Computed values

## amorphous Al2O3 with 7.2 OH per nm², surface Al atom (bonded to 3 O, and to 2 F of the adsorbate; 0.9 Å below the adsorbate-free surface's top heavy atom) beside reacted XeF2 (split into Xe (with no bond to the surface) and 2 × F (on Al)), coverage 0.90 per nm²
r2SCAN ΔSCF on r2SCAN+rVV10 geometries results
remark: its lab check passed, but had no case like this; one small patch, and a learned potential made the glass; the surface is metastable, as it has a lower form; other products may be lower
core-level Al 2p3/2 binding-energy shift (relative to the substrate's own line): 1.09 eV
initial-state part of the Al 2p3/2 shift (relative to the substrate's own line): 0.56 eV
final-state (screening) part of the Al 2p3/2 shift (relative to the substrate's own line): 0.53 eV